First-principles data

rhombohedral La$_{8}$As$_{3}$PSe$_{4}$ (space group R-3m), substitutional Y impurity at the La site (next to 2 As, 1 P and 3 Se), 1 out of 16 by BEEF-vdW -> density of states N(E) averaged over approximately E$_{F}$ ± 0.4 eV 0.510 states/eV per atom
trigonal SrCa$_{2}$N$_{2}$ (space group P-3m1) by HSE06 -> length of lattice vector a 3.965 Å, c 6.787 Å, crystal density 3.519 g/cm³, mean nearest-neighbour distance 2.477 Å, smallest interatomic separation 2.378 Å